Relaxed structures from a DFT study of Al on Hf's site next to W on Hf's site in HfO2 (P21/c)

They can include metastable forms, forms that only their symmetry keeps from distorting, and reference structures, such as a clean host or a free molecule. Many lattices were held, and may come from another functional. Learned potentials proposed many of the starting structures, and made any amorphous part.

A supercell with the defect (1 Al, 46 Hf, 96 O and 1 W atoms, net moment 1 μB), relaxed in HSE06:
144
Lattice="-4.2489 10.3633 -5.2169 4.2489 10.3633 5.2169 11.0918 -5.1816 -5.2374" pbc="T T T"
Hf 7.745 5.406 -8.936
O 6.174 6.506 -7.967
O 6.646 3.846 -7.726
O 6.651 9.034 -7.722
O 8.496 6.07 -7.062
O 8.496 11.26 -7.07
O 8.489 0.878 -7.047
O 3.362 6.044 -7.026
Hf 5.086 10.15 -6.761
Hf 5.053 4.921 -6.739
Hf 7.293 2.369 -6.313
Hf 7.299 7.546 -6.321
Hf 2.187 7.55 -6.309
O 9.008 -1.704 -6.012
O 3.841 3.42 -6
O 9.007 3.479 -6.027
O -1.183 8.635 -5.999
O 3.888 8.671 -5.998
O 9.006 8.66 -6.032
O 10.872 -3.907 -5.395
O 10.88 1.277 -5.366
O 5.724 6.425 -5.351
O 10.845 6.437 -5.355
O 5.756 11.627 -5.366
O 10.868 11.62 -5.357
O 5.722 1.245 -5.344
O 0.634 6.428 -5.334
O 0.629 11.627 -5.337
O 6.16 3.893 -5.108
O 1.124 9.106 -5.091
O 6.207 9.092 -5.093
O 8.072 12.067 -4.465
O 8.057 1.702 -4.446
O 2.931 6.902 -4.418
O 8.044 6.872 -4.448
O -2.165 12.078 -4.432
O 2.937 12.072 -4.436
Hf 9.775 -2.369 -4.153
Hf 9.76 2.813 -4.154
Hf 9.756 7.977 -4.157
Hf 9.777 13.176 -4.164
Hf 4.534 2.734 -4.15
Hf -0.459 7.984 -4.129
Hf 4.639 7.982 -4.141
Hf -0.461 13.178 -4.142
Hf 4.648 13.168 -4.15
Hf 6.872 0.216 -3.708
Hf 12.015 0.248 -3.735
Hf 1.745 5.385 -3.702
Hf 6.848 5.376 -3.711
Hf 11.987 5.402 -3.705
Hf 1.759 10.585 -3.7
Hf 6.89 10.591 -3.729
Hf 12.005 10.567 -3.71
Hf 6.867 15.757 -3.702
O 8.579 -0.89 -3.406
O 3.447 4.285 -3.402
O 8.568 4.297 -3.415
O -1.63 9.489 -3.401
O 8.566 9.453 -3.413
O 8.57 14.639 -3.4
O 3.465 14.668 -3.418
O 3.511 9.525 -3.337
O 10.431 1.34 -2.758
O 5.292 11.632 -2.775
O 5.298 1.321 -2.737
O 0.205 6.513 -2.718
O 5.312 6.535 -2.739
O 10.42 6.51 -2.736
O 0.237 11.699 -2.72
O 10.427 11.692 -2.745
O 5.308 16.877 -2.732
O 5.779 -1.337 -2.5
O 0.669 3.83 -2.494
O 5.76 3.845 -2.501
O 10.889 3.858 -2.514
O 0.688 9.034 -2.487
O 10.893 9.023 -2.511
O 0.664 14.221 -2.497
O 5.759 14.165 -2.505
O 5.706 9.077 -2.443
O 12.767 6.084 -1.851
O 7.631 11.241 -1.865
O 2.521 0.849 -1.818
O 7.622 0.888 -1.834
O 2.525 6.088 -1.829
O 7.602 6.072 -1.823
O 2.569 11.236 -1.82
O 2.518 16.434 -1.828
Hf 4.222 -0.223 -1.53
Hf -0.895 4.952 -1.524
Hf 4.226 4.976 -1.531
Hf 9.319 4.976 -1.536
Hf -0.895 10.146 -1.521
Hf 9.333 10.142 -1.546
W 4.222 10.169 -1.521
Hf -0.895 15.335 -1.526
Hf 4.218 15.311 -1.531
Hf 1.357 2.352 -1.131
Hf 6.435 2.38 -1.103
Hf 11.571 2.392 -1.114
Hf 11.555 7.549 -1.091
Hf 1.341 7.561 -1.086
Hf 6.449 7.584 -1.079
Hf 6.382 12.638 -1.078
Hf 1.336 12.752 -1.075
Hf 1.345 17.926 -1.092
O 3.05 3.471 -0.808
O 8.145 3.474 -0.804
O 13.287 3.49 -0.822
O 3.128 8.74 -0.82
O 8.157 8.654 -0.802
O 2.988 13.885 -0.786
O 4.612 11.698 -0.364
O 9.985 6.437 -0.126
O 4.881 6.49 -0.127
O 0.24 3.941 0.116
O 5.346 3.949 0.108
O 10.465 3.925 0.099
O 0.246 9.11 0.111
O 10.464 9.104 0.107
O 5.339 9.3 0.116
O 0.23 14.28 0.113
O 5.336 14.266 0.11
O 0.254 19.479 0.106
O 2.118 6.94 0.765
O 7.17 6.918 0.788
O 12.311 6.875 0.781
O 7.029 11.952 0.801
O 2.053 12.078 0.788
O 2.085 17.251 0.798
Hf 8.876 8.019 1.091
Hf 3.866 8.066 1.095
Hf 3.805 13.118 1.07
Hf 6.008 5.411 1.525
Al 6.149 10.515 1.739
O 2.617 4.32 1.799
O 2.607 9.478 1.816
O 7.684 9.483 1.827
O 2.612 14.639 1.826
O 4.552 11.62 2.38
O 4.452 6.545 2.49
O 5.002 9.053 2.699
Hf 3.401 10.164 3.65
